Computed values

Compound; System; Method; Minimum iron–nitrogen separation r_min [Å]; Spring constant for stretching between iron and the closest nitrogen atom [eV/Å²]; d(Fe–N) for the 2nd–3rd nearest N atoms [Å]; Radial force constant k_r between Fe and each of the 2nd to 3rd closest neighbouring N atoms [eV/Å²]; Separation between iron and its 4th closest neighboring nitrogen atom [Å]; Spring constant along the line from iron to the 4th closest nitrogen atom [eV/Å²]
wurtzite AlN; Fe at the Al position, defect charge -1, spin magnetic moment 4 μ_B; r2SCAN meta-GGA; 2.00; 5.8; 2.03; 5.0; 2.07; 4.3